Calculated properties

With PBEsol, we obtain for orthorhombic CdSSe2Sn3Te (Amm2, #38) (in the CdZn3TeSSe2 lattice) a DOS near EF (about ±0.2 eV) of 0.315 states/eV per atom.